monoclinic Sc6SiS5 (space group C2/m, monoclinic) by LDA => average DOS within approximately ±0.4 eV of the Fermi level 0.444 states/eV per atom
La6Sb3As2Te (space group C2/m) by r²SCAN => average DOS within approximately ±0.4 eV of the Fermi level 0.250 states/eV per atom
cubic FeCo7 (space group Fm-3m, cubic), neutral Fe vacancy defect, 32 atoms per supercell by r²SCAN => average DOS within approximately ±0.4 eV of the Fermi level 0.728 states/eV per atom, spin polarization around the Fermi energy -66.49 %, net spin magnetic moment per cell 59.57 Bohr magnetons, maximum spin magnetic moment on a single atom 2.957 Bohr magnetons
tetragonal Fr2ZnF5 (space group P4/mmm, tetragonal) by PBEsol => average DOS within approximately ±0.4 eV of the Fermi level 0.786 states/eV per atom
orthorhombic TaNb2MoS8 (space group Pmm2, orthorhombic), neutral S vacancy defect (site 1 of 4), 24 atoms per supercell by LDA (remark: doubtful: the average over energy may be far from the value at the Fermi level itself, and can even change the other way) => average DOS within approximately ±0.4 eV of the Fermi level 0.538 states/eV per atom
tetragonal MgRh2NiC (space group P4/mmm, tetragonal), neutral Rh vacancy defect, 30 atoms per supercell by PBEsol (remark: doubtful: the average over energy may be far from the value at the Fermi level itself, and can even change the other way) => average DOS within approximately ±0.4 eV of the Fermi level 0.418 states/eV per atom
HfTi4NbN6 (space group P4mm) by TM => average DOS within approximately ±0.4 eV of the Fermi level 0.409 states/eV per atom
tetragonal BaSr4Ca4 (space group I4/mmm, tetragonal), K substitutional on Sr, site fraction 1/12 by r2SCAN+SOC => average DOS within approximately ±0.4 eV of the Fermi level 1.195 states/eV per atom
orthorhombic LaPt2SnP (space group Cmme, orthorhombic) by mBEEF (remark: doubtful: the average over energy may be far from the value at the Fermi level itself, and can even change the other way) => average DOS within approximately ±0.4 eV of the Fermi level 0.467 states/eV per atom
tetragonal ScB4 (space group P4/mbm, tetragonal), Nb substitutional on Sc, site fraction 1/8 by OFR2 => average DOS within approximately ±0.4 eV of the Fermi level 0.154 states/eV per atom
trigonal CoPd (space group P3m1, trigonal) by r²SCAN => average DOS within approximately ±0.4 eV of the Fermi level 0.873 states/eV per atom, spin polarization around the Fermi energy -57.80 %, maximum spin magnetic moment on a single atom 2.089 Bohr magnetons [expt.: CoPd (phase not stated): ordered moment 1.97 μB (for Co, neutron diffraction)]
trigonal HfZrTaS6 (space group P312, trigonal) by r2SCAN+D3(BJ) => average DOS within approximately ±0.4 eV of the Fermi level 0.396 states/eV per atom
Ta2AlC MAX phase, Ir substitutional on Ta, site fraction 1/16 by LDA => average DOS within approximately ±0.4 eV of the Fermi level 0.363 states/eV per atom
rhombohedral Sr2PtNiO6 (space group R-3, rhombohedral), La substitutional on Sr, site fraction 1/6 by HSE06 => average DOS within approximately ±0.4 eV of the Fermi level 0.222 states/eV per atom, spin polarization around the Fermi energy 91.02 %, net spin magnetic moment per cell 1 Bohr magnetons, maximum spin magnetic moment on a single atom 1.343 Bohr magnetons
monoclinic La6CN2O3 (space group C2/m, monoclinic) by HSE12s => average DOS within approximately ±0.4 eV of the Fermi level 0.206 states/eV per atom
tetragonal Ta2Pd9Ni (space group P4/mmm, tetragonal), neutral Ta antisite on the Ni site, 48 atoms per supercell by optPBE-vdW => average DOS within approximately ±0.4 eV of the Fermi level 0.745 states/eV per atom, spin polarization around the Fermi energy -23.47 %, net spin magnetic moment per cell 1.768 Bohr magnetons, maximum spin magnetic moment on a single atom 0.553 Bohr magnetons
tetragonal Y2ScAs2 (space group P4/mbm, tetragonal), neutral As self-interstitial, 30 atoms per supercell by r2SCAN+SOC => average DOS within approximately ±0.4 eV of the Fermi level 0.566 states/eV per atom
Sr2Pt4Ga3As (space group C222), neutral Ga vacancy (4-fold site), 30-atom cell by r2SCAN+SOC => average DOS within approximately ±0.4 eV of the Fermi level 0.369 states/eV per atom
orthorhombic Cu2ZnGeS2Te2 (space group Fmm2, orthorhombic) by PBEsol => average DOS within approximately ±0.4 eV of the Fermi level 0.166 states/eV per atom
tetragonal LaZr8 (space group I4/mmm, tetragonal), neutral Zr vacancy defect (next to 2 La and 10 Zr), 27 atoms per supercell by PBEsol => average DOS within approximately ±0.4 eV of the Fermi level 1.317 states/eV per atom
monoclinic Zr2Ti2As4TeSe3 (space group C2, monoclinic) by N12 => average DOS within approximately ±0.4 eV of the Fermi level 0.254 states/eV per atom
rhombohedral YZrPSe (space group R3m, rhombohedral), neutral Y vacancy defect, 28 atoms per supercell by r²SCAN => average DOS within approximately ±0.4 eV of the Fermi level 0.360 states/eV per atom
merenskyite (PdTe2), Ir substitutional on Pd, 25% Ir doping by LDA => average DOS within approximately ±0.4 eV of the Fermi level 0.443 states/eV per atom
Ti5Ru4Zn (space group P4/mmm), neutral Ti vacancy (site 1 of 3), 40-atom cell by PBEsol => average DOS within approximately ±0.4 eV of the Fermi level 0.469 states/eV per atom